First-principles data

[HSE06 hybrid DFT] BaMg(OH)4 [P4/nmm]: calculated energy band gap = 4.3 eV
[DD-RSH-CAM with spin-orbit coupling] RbBePO4 [Pna2_1, no. 33]: calculated energy band gap = 9.9 eV
[r2SCAN+U+rVV10] CdCrF5 [Immm]: calculated energy band gap = 3.2 eV
[r2SCAN+rVV10] VS [Pmmn, no. 59]: calculated energy band gap = 0.6 eV
[DFT (PBE)] Mo3Co3As2P [P-62m, no. 189]: calculated energy band gap = 0.0 eV
[r2SCAN meta-GGA] Ca3Sn2 [P4/mbm, no. 127]: calculated energy band gap = 0.0 eV
[DFT (PBE)] RbSnI3 [Pnma, no. 62]: calculated energy band gap = 2.0 eV
[HSE06 hybrid DFT] CsAg3Te2 [C2/m, no. 12]: calculated energy band gap = 1.1 eV